We ran PBE on trigonal SrSn2Sb2 in P-3m1 (lattice fixed to that of SrZn2Sb2) and found that its density of states within about 0.2 eV of the Fermi level is 0.397 states/eV per atom.
We ran r2SCAN+rVV10 on rhombohedral WS2 in R-3m and found that its density of states within about 0.2 eV of the Fermi level is 0.332 states/eV per atom and its mean Fermi velocity is 4.766 10⁵ m/s.
When rock-salt NbC in Fm-3m (lattice fixed to that of NbN) is calculated with LDA, the density of states within about 0.2 eV of the Fermi level is 0.350 states/eV per atom and the mean Fermi velocity is 8.325 10⁵ m/s.
We ran PBE on hcp Cu (-1.2% (11-20) biaxial strain) and found that its density of states within about 0.2 eV of the Fermi level is 0.321 states/eV per atom, its mean Fermi velocity is 9.606 10⁵ m/s, its energy relative to the unstrained cell is 2.526 meV/atom and its mean in-plane stress, positive in tension is -2.725 GPa.
When trigonal HfMoN in P3m1 (lattice fixed to that of HfMoC) is calculated with PBEsol, the density of states within about 0.2 eV of the Fermi level is 0.346 states/eV per atom, the mean Fermi velocity is 5.560 10⁵ m/s, the Drude plasma energy (mean over directions) is 4.602 eV, the Drude plasma energy (in the basal plane) is 4.445 eV, the Drude plasma energy (along c) is 4.900 eV and the resistivity times mean free path, ρλ (mean over directions) is 14.03 10⁻¹⁶ Ω m².
When Ni3Au3Sn2 in R-3m (+3% biaxial strain in the (10-10) plane) is calculated with r2SCAN+rVV10, the density of states within about 0.2 eV of the Fermi level is 0.435 states/eV per atom.
When crednerite (CuMnO2) is calculated with PW91 (remark: not the ground state; doubtful), the density of states within about 0.2 eV of the Fermi level is 0.073 states/eV per atom and the spin polarisation near the Fermi level is 83.27 %.
We ran PBE on TaNb3N4 in Pm (+1% uniaxial strain along [010], other dimensions held) and found that its density of states within about 0.2 eV of the Fermi level is 0.302 states/eV per atom.